Simulation summary

InGaZnO₄ with an amorphous structure, O vacancy holding two H (charge +1; as two H on metals; the missing O was bonded to 1 Ga and 2 Zn; nearest metals Zn at 1.7 Å, Zn at 2.6 Å, Ga at 3.5 Å, Zn at 3.5 Å and Zn at 3.5 Å) by r²SCAN (remark: not checked against measurements; a learned potential made the glass; this form is never the stable one in HSE06) => square root of the second central moment of the full EPR spectrum due to In, Ga and H hyperfine interactions 15.5 mT, standard deviation of the complete electron paramagnetic resonance line shape from hyperfine coupling to all indium, gallium and hydrogen nuclei but the single largest contributor 8.7 mT, participation ratio (PR) of the spin density as a fraction of a roughly 170-atom cell 0.037
hydroxylated α-cristobalite SiO₂(101) (single silanols, 4.9 OH/nm²), C atom (in C4H12N, which has no bond to the surface; bonded to 2 H, N and C; one of 2 alike) of reacted HNEt2 (turned into C4H12N (with H from the slab, with no bond to the surface)), coverage 0.61 × 10¹⁴ cm⁻² by r2SCAN ΔSCF on r2SCAN+rVV10 geometries (remark: not checked against measurements; other products may be lower) => core-level C 1s binding-energy shift (relative to C bonded to 2 H, N and C in gaseous HNEt2) 0.77 eV, initial-state part of the C 1s shift (relative to C bonded to 2 H, N and C in gaseous HNEt2) 1.53 eV, final-state (screening) part of the C 1s shift (relative to C bonded to 2 H, N and C in gaseous HNEt2) -0.76 eV